Task: estimate the transition-state theory on optB88-vdW//r²SCAN+rVV10 result for the reaction [C2H3O2]* + Hf(OiPr)4 → OiPr* + [C2H3O2]Hf(OiPr)3 (Hf(OiPr)4 = tetraisopropoxohafnium) at a full inhibitor layer of acetic acid (bound by AcOH + OH* → C2H3O2* + H2O; 3.4 per nm²), less one molecule per cell, on amorphous SiO2 surface bearing 4.1 OH groups per nm² (1.45 nm² supercell, gas pressure 10 Pa) (remark: not checked against measurements; an unconfirmed saddle; one patch of a glass that a learned potential made; the slab has a lower form; with estimated vibrations).
Answer: log10 of the site-normalized net reaction rate in s⁻¹ at 150 °C, with competing channels neglected 0.6, log10 of the site-normalized net reaction rate in s⁻¹ at 250 °C, with competing channels neglected 3.6 and log10 of the site-normalized net reaction rate in s⁻¹ at 350 °C, with competing channels neglected 3.4

Task: estimate the rev-vdW-DF2 result for the reaction Ta((CH3)3CN)(NH)* → Ta((CH3)3CN)N* + H* on N-terminated ε-TaN(10-11) (remark: this method puts whole depositions too far uphill).
Answer: reaction energy at infinite separation of the adsorbed species -0.77 eV

Q: What does HSE06 (relaxed in HSE06) give for hydrogen interstitial defect in a-Ga-Zn-O, Ga/Zn = 2/1 (168-atom supercell, sample 7, EF at the CBM, referenced to ½H2) (remark: a learned potential made the glass; not checked against measurements; includes a lasting rearrangement of the glass)?
A: The most-stable-site formation energy (charge -1, OH plus two adjacent trapped electrons) is 0.00 eV.

Q: What does r²SCAN-D4/SMD//B3LYP-D4 with no outer waters give for the aqueous conversion of [Ba(NH3)(H2O)8]²⁺ (capped square antiprismatic, singlet) to [Ba(NH3)(H2O)7]²⁺ (square antiprismatic, singlet) (H₂O(l) used to balance the equation) (remark: not checked against measurements)?
A: The standard ΔG at 25 °C is -8.4 kJ mol⁻¹.

Q: What does ωB97M-V/SMD//B3LYP-D4 with 12 explicit outer waters give for the dissociation of [Ir(OH)3(H2O)3]⁺ into [Ir(OH)4(H2O)2] and H⁺ in aqueous solution (remark: this method missed its lab check; the method's mean absolute error on like measurements is 1.6 log units)?
A: The ionisation constant pKa at 25 °C is 3.6 and the standard molar Gibbs energy of reaction at 25 °C is 20.4 kJ mol⁻¹.

Task: estimate the transition-state theory on ωB97M(2)//PBE0-D3(BJ) result for the gas-phase reaction AlI3 + H2O → AlI2(OH) + HI (remark: not checked against measurements; the saddle lies below the separated products; the reactants first form a complex; the barrier from the reactants' complex may be much higher).
Answer: common logarithm of the pseudo-unimolecular rate constant in s⁻¹ at 200 °C with the co-reactant at 100 Pa 3.4, common logarithm of the pseudo-unimolecular rate constant in s⁻¹ at 300 °C with the co-reactant at 100 Pa 3.4 and common logarithm of the pseudo-unimolecular rate constant in s⁻¹ at 400 °C with the co-reactant at 100 Pa 3.4

Task: estimate the ωB97M-V//PBE0-D3(BJ) result for the gas-phase reaction B(NiPr2)3 → B(NiPr2)2 + NiPr2 (remark: not checked against measurements).
Answer: BDE_298 407.6 kJ mol⁻¹, Gibbs free energy change of the reaction at 298 K and 1 bar 330 kJ mol⁻¹, Gibbs free energy change of the reaction at 500 K and 1 bar 278 kJ mol⁻¹ and Gibbs free energy change of the reaction at 700 K and 1 bar 227 kJ mol⁻¹

Q: What does rev-vdW-DF2//r²SCAN+rVV10 give for the removal of one surface atom as Cu(g) on initially clean Cu(100) after adsorption of 3.9 O atoms per nm² (1.01 nm^2 surface supercell) (remark: not checked against measurements; an upper bound)?
A: The removal energy at the easiest site found, with any ligands taken from the surface is 4.13 eV.

Q: What does r²SCAN-D4//ωB97X-D3(BJ) give for gaseous Ta(NtBu)(NEt2)3 (name: (tert-butylimido)tris(diethylamido)tantalum (TBTDET)) (remark: not checked against measurements; the ion is at best metastable)?
A: The EA (adiabatic) is -0.34 eV and the anion VDE is 0.64 eV.

Q: What does transition-state theory on r²SCAN+rVV10 give for (cyclopentadienyl)tris(dimethylamido)hafnium adsorbed on a full inhibitor layer of 2,2,6,6-tetramethyl-3,5-heptanedione (enol) (bound by Hthd → C11H19O2* + ½ H2; 1.9 per nm²) on bare Ru(0001) (1.57 nm² cell, gas at 10 Pa) (remark: not checked against measurements; with estimated vibrations)?
A: The log10 θ_mol,eq (fractional, non-reactive) at 250 °C is -9.4.

Task: estimate the r²SCAN+rVV10//rev-vdW-DF2 result for RhOCp adsorbed on Rh(111) (remark: the same calculation in rev-vdW-DF2 missed its lab check; the slab's lower magnetic state isn't used).
Answer: formation energy ΔEf with respect to solid rhodium and gaseous CH4, H2O and H2 6.07 eV

Q: What does r²SCAN-D4//ωB97X-D3(BJ) give for the gas-phase dissociative ionization e⁻ + TeEtCl → TeCl + C2H5⁺ + 2 e⁻ (remark: not checked against measurements)?
A: The thermochemical reaction threshold ΔE(0 K) is 10.26 eV.

Q: What does optB88-vdW//rev-vdW-DF2 give for N2 adsorbed on Si-terminated IrSi(011) (axes b < a < c) (remark: the same calculation in rev-vdW-DF2 missed its lab check on binding energies)?
A: The ΔG of adsorption at 200 °C and a pressure of 10 Pa, harmonic adsorbate model is 0.72 eV, the ΔG of adsorption at 300 °C and a pressure of 10 Pa, harmonic adsorbate model is 0.89 eV and the ΔG of adsorption at 400 °C and a pressure of 10 Pa, harmonic adsorbate model is 1.06 eV.

Q: What does PBEsol on r²SCAN geometries give for Ru on Ta's site in amorphous Ta4N (mean over sites) (remark: not checked against measurements; a learned potential made the glass)?
A: The ΔE_sub, reference: bulk Ru, bulk Ta is 0.17 eV.

Q: What does DD-PBE0 give for O interstitial in amorphous InGaZnO4 (Fermi energy at EC, chemical potential set by ½O2) (remark: a learned potential made the glass; not checked against measurements, and a related check on crystals missed)?
A: The standard deviation of the formation energy over sites, charge state 0 is 0.20 eV and the standard deviation of the formation energy over sites, charge state -2 is 0.31 eV.

Q: What does r²SCAN+rVV10 give for Fe cluster with 5 atoms on W(110) (most stable isomer not lying flat on the surface)?
A: The smallest Fe-Fe separation within the cluster is 2.31 Å, the nearest-neighbour distance to surface W is 2.44 Å, the Bader net charge on the supported cluster (positive = electron-deficient) is 0.00 e, the Hirshfeld-partitioned net spin moment on the supported cluster is 14.3 μB and the metal–support adhesion energy of the whole cluster, with the free cluster held in its adsorbed shape (positive if bound) is 12.13 eV.

Task: estimate the transition-state theory on optB88-vdW//r²SCAN+rVV10 result for dichlorobis(cyclopentadienyl)hafnium adsorbed on amorphous Ta2O5 surface bearing 4.7 OH groups per nm² (simulation cell cross-section 1.27 nm²) (remark: not checked against measurements; one patch of a glass that a learned potential made; the slab has a lower form).
Answer: Arrhenius activation energy Ea,des for desorption of the intact molecule, T = 250 °C 1.48 eV, base-10 logarithm of the rate constant for desorption of the intact molecule in s⁻¹ at 150 °C 0.7, base-10 logarithm of the rate constant for desorption of the intact molecule in s⁻¹ at 250 °C 4.1, base-10 logarithm of the rate constant for desorption of the intact molecule in s⁻¹ at 350 °C 6.3 and base-10 logarithm of the rate constant for desorption of the intact molecule in s⁻¹ at 450 °C 8.0

Q: What does PBE0-D3(BJ)/SMD//B3LYP-D4 give for the aqueous reaction HCl + Sb(OH)2(OSb(OH)2) → SbCl(OH)2 + Sb(OH)3 (undissociated molecules at 1 mol/L in pure water, no explicit solvent) (remark: checked against only a few measurements)?
A: The Gibbs free energy change for the reaction at 25 °C is -55.9 kJ mol⁻¹.

Q: What does DFT (r2SCAN) give for wurtzite AlN with In on 8.33% of the cation sites ((0001) film at -3% biaxial strain, one quasi-random Al44In4N48 cell, single domain) (remark: not checked against measurements)?
A: The stress-form piezoelectric constant (e33) is 0.93 C/m², the stress-form piezoelectric constant (e31) is -0.75 C/m², the stress-form piezoelectric constant (e15) is -0.53 C/m² and the effective e31 of a clamped film is -0.98 C/m².

Q: What does r²SCAN+rVV10 give for one Hf atom on free-standing pristine monolayer 1T-SnS2 (remark: not checked against measurements; a trap on the path costs more to leave; assumes that the spin changes freely)?
A: The penetration barrier through the sheet from the landing site is 1.44 eV.

Task: estimate the ωB97X-D3(BJ) result for the silyl-transfer reaction Si(OCH3)4 + SiH4 → CH3OSi(OCH3)(SiH3)OCH3 + CH3OH in the gas phase.
Answer: length of the reacting Si–O bond in the first reactant 1.63 Å, Mayer bond order of the reacting Si-O bond in the first reactant 1.21, Hirshfeld charge of Si in the first reactant 0.55 e, bond distance d(H–Si) (reactant 2, reacting bond) 1.48 Å and Mayer bond order of the reacting H-Si bond in the second reactant 0.96

Task: estimate the DFT (r2SCAN) result for an O atom (of a hydroxyl; neighbours Zn at 2.12 Å (which has 4 O), In at 2.22 Å (6 O), In at 2.23 Å (5 O); H at 0.975 Å; 0.97 Å from the defect) at interstitial H (charge +1; as a hydroxyl; nearest metals In at 2.5 Å, Zn at 2.6 Å, In at 2.8 Å, In at 2.8 Å and Zn at 2.8 Å) in amorphous indium gallium zinc oxide with an atomic ratio of In:Ga:Zn = 3:1:1 (remark: such values missed their lab check; a learned potential made the glass; includes a lasting rearrangement of the glass).
Answer: oxygen-17 quadrupolar coupling C_Q -5.98 MHz and electric-field-gradient (EFG) asymmetry η 0.22

Q: What does DD-r²SCAN give for S on O's site in monoclinic ZrO2 [P21/c] (on the O site with 3 Zr neighbours at a mean 2.09 Å, net spin 1 μB at charge +5 and 0 μB at charge +4, in a metastable form at charge +4) (remark: it has rearranged away from the named sites; one charge is never the lowest (negative U); an unsure charge correction; the host also self-traps holes; such values missed their lab check)?
A: The optical ionization energy (vertical) for hole detrapping from charge +5 is 2.16 eV.

Q: What does PBE0-D3(BJ) give for the gas-phase reaction MnCp2 + NH3 → MnCp(NH2) + CpH (remark: a ground state's spin is unsure)?
A: The size of the imaginary frequency along the reaction coordinate at the transition state is 539 cm⁻¹, the N-H distance of the breaking bond at the TS is 1.600 Å, the Mn-C distance of the breaking bond at the TS is 3.316 Å, the RTS(C-H) for bond formation is 1.237 Å and the RTS(Mn-N) for bond formation is 1.991 Å.